Calculated properties

Crystal  Case  Method  Remark  Ground-state intrinsic atomic orbital (IAO) charge on the nitrogen atom [e]
SiO2 on Si3N4 (model 2)  N atom (bonded to 3 Si at 1.70 to 1.84 Å; 1.7 Å from the defect's centre; 1.3 Å into the amorphous Si3N4 from the interface) at a Si dangling bond (backed by three N) (charge +1; 2.5 Å into the amorphous Si3N4 from the interface) in a stack  HSE06  one small model of the interface  -1.06